Calculated properties

Task: estimate the HSE06 ΔSCF on r2SCAN+rVV10 geometries result for a surface Ga atom (bonded to 3 N, and to C of the adsorbate; 1.7 Å below the adsorbate-free surface's top heavy atom) beside reacted CO (turned into CH2NO (with NH2 from the slab, on Ga)) on GaN(10-10), with one NH2 on each top Ga and one H on each top N (coverage 1.01 per nm²) (remark: its lab check passed, but had no case like this; other products may be lower).
Answer: core-level Ga 2p3/2 binding-energy shift (relative to the substrate's own line) 0.11 eV

Q: What does r2SCAN+rVV10 give for the band of the rock of CH3 bonded to N (mixed with the antisymmetric N-C stretch of CH3 bonded to N; the 3rd highest in wavenumber of 3 such; 2 modes per cell) at the reacting site after the step SiMe3(NMe2) → SiMe3* + NMe2* on Ru(0001), with a quarter layer of O in hcp hollows (2×2) (supercell cross-section 1.0 nm²) (remark: such values missed their lab check in r2SCAN+rVV10; the product may have lower forms)?
A: The harmonic wavenumber (intensity-weighted mean) is 1052 cm-1 and the harmonic wavenumber with D in place of H is 820 cm-1.